{"formula": "ZnO (space group P63mc) doped with 2.6×10²¹ cm⁻³ Mo (6.25% of the Zn sublattice)", "case": "periodic array of neutral dopants, at the undoped r2SCAN lattice, site symmetry m", "xc": "r²SCAN", "remark": "not checked against measurements; another form is close in energy, and other methods may prefer it", "change in the Fermi level's height above the CBM on including SOC (rigid bands of the undoped host filled with as many electrons) [eV]": 0.000}
{"formula": "a 6-atom Re cluster on bare β-Si3N4(0001)", "case": "unreacted with the surface", "xc": "rev-vdW-DF2", "remark": "the same calculation in r2SCAN+rVV10 missed its lab check; the surface is metastable, as it has a lower form", "energy change on going from the flat-lying to the heaped or upright form [eV]": -1.20}
{"formula": "N(CH3)2 elimination from surface-bound Mo(N(CH3)2)4, giving adsorbed Mo(N(CH3)2)3 and adsorbed N(CH3)2, on Mo(321) with 10.8 H atoms/nm² preadsorbed", "case": "1.67 nm² cell", "xc": "RPBE//rev-vdW-DF2", "apparent activation energy relative to the gas-phase reactant [eV]": 0.78}
{"formula": "alpha-quartz SiO2", "case": "carbon-fluorine pair (C_Si–F_i), net spin 1 μB at charge -2 and 0 μB at charge -3", "xc": "HSE06", "remark": "it has rearranged away from the named sites; the pair isn't bound at some charges; an unsure charge correction", "offset ΔQ of the potential energy curve minima for charge states -2 and -3 [amu^½ Å]": 15.00, "maximum atomic displacement between charge states -2 and -3 [angstrom]": 1.61}